DFT results

Task: estimate the r2SCAN+D3(BJ) result for ordered PtS₀.₂Se₁.₆Te₀.₂ (space group P3m1, No. 156) ((0001) plane strained biaxially by +0.75%).
Answer: calculated band gap 0.0 eV

Q: What does MS-PBEl give for MoZr₄N₄ (space group I4/m, No. 87) ((001) plane strained biaxially by +0.75%)?
A: The density of states N(E) averaged over approximately E_F ± 0.2 eV is 0.244 states/eV per atom, the E(ε) − E(0) is 2.231 meV/atom and the direction-averaged in-plane stress σ_ip (positive for tension) is 4.121 GPa.